Crystal & Space group & Case & Method & Remark & Apparent carrier density from the size of the mean Hall coefficient at 295 K [×10²² cm⁻³] & Hall mobility at 295 K per nm of mean free path [cm²/(V s)] \\
\hline
ScCu$_{4}$Sn & #216 & cell and coordinates from the r²SCAN meta-GGA & r²SCAN with spin–orbit coupling + Boltzmann transport with a constant mean free path & the same calculation in r2SCAN missed its lab check; the lattice has imaginary phonons at 295 K in one or more functionals & 2.71 & 1.84 \\
Pd$_{5}$AlI$_{2}$ & #139 & cell and coordinates from the r²SCAN meta-GGA & r²SCAN + Boltzmann transport with a constant mean free path & this method missed its lab check; without dispersion, so weakly bound layers or chains may lie too far apart; so anisotropic that a polycrystal's value can lie far from the mean & 1.71 & 0.861 \\
TlCu$_{2}$S$_{2}$ & #139 & cell and coordinates from the r²SCAN meta-GGA & r²SCAN + Boltzmann transport with a constant mean free path & this method missed its lab check; so anisotropic that a polycrystal's value can lie far from the mean & 1.59 & 1.85 \\
La$_{4}$Al$_{5}$Br$_{2}$ & #65 & at the r2SCAN equilibrium geometry, lattice constants ordered c < a < b & LAK + Boltzmann transport with a constant mean free path & the same calculation in r2SCAN missed its lab check; so anisotropic that a polycrystal's value can lie far from the mean & 0.587 & 2.04 \\
RbGa$_{7}$ & #166 & cell and coordinates from the r²SCAN meta-GGA & HSE06 + Boltzmann transport with a constant mean free path & the same calculation in r2SCAN missed its lab check; so anisotropic that a polycrystal's value can lie far from the mean & 0.129 & 9.61 \\
SnNb$_{3}$S$_{6}$ & #182 & cell and coordinates from the r²SCAN meta-GGA & r²SCAN + Boltzmann transport with a constant mean free path & this method missed its lab check; so anisotropic that a polycrystal's value can lie far from the mean & 0.582 & 2.89 \\
Hf2NiP & P21/m & r2SCAN structure, axes b < a < c & r²SCAN with spin–orbit coupling + Boltzmann transport with a constant mean free path & the same calculation in r2SCAN missed its lab check; so anisotropic that a polycrystal's value can lie far from the mean & 2.41 & 1.34 \\
CrB-type NbB & Cmcm & r2SCAN structure, axes c < a < b & HSE06 + Boltzmann transport with a constant mean free path & the same calculation in r2SCAN missed its lab check & 1.03 & 4.16 \\
epsilon-Cu$_{3}$Sn & #59 & crystal structure from r2SCAN, cell edges a, c, b in order of increasing length & LAK + Boltzmann transport with a constant mean free path & the same calculation in r2SCAN missed its lab check & 5.22 & 1.23 \\
L12 Al3Lu & Pm-3m & r2SCAN structure & r²SCAN + Boltzmann transport with a constant mean free path & this method missed its lab check & 7.06 & 0.667 \\
Pd$_{5}$HgAs & #123 & cell and coordinates from the r²SCAN meta-GGA & r²SCAN + Boltzmann transport with a constant mean free path & this method missed its lab check & 3.61 & 1.26 \\
La$_{2}$Ir$_{7}$ & #166 & cell and coordinates from the r²SCAN meta-GGA & HSE06 + Boltzmann transport with a constant mean free path & the same calculation in r2SCAN missed its lab check & 3.17 & 1.19 \\